Calculated properties

We ran mTASK on PdSiSe3 (#12) and found that its hole mass (harmonic mean over directions) is 1.093 m_e and its median energy of the optical transitions is 5.281 eV.

We ran r2SCAN on Ag2Zn2AlGaTe6 (P1) (remark: doubtful) and found that its hole mass (harmonic mean over directions) is 0.634 m_e.